Simulation summary

Crystal, Symmetry, Functional, Result
NiPSe, Pmn2₁, r2SCAN, states at the Fermi level per eV per atom of its element (P 3p) 0.37; states at the Fermi level per eV per atom of its element (Ni 3d) 0.85; states at the Fermi level per eV per atom of its element (Se 4p) 0.37
Gd3NbO7, Pc, r2SCAN, field gradient Vzz (Nb) -13.4 ×10²¹ V/m²; field gradient's asymmetry (Nb) 0.45; quadrupole coupling size (Nb) 103 MHz; highest NQR line (Nb) 16.9 MHz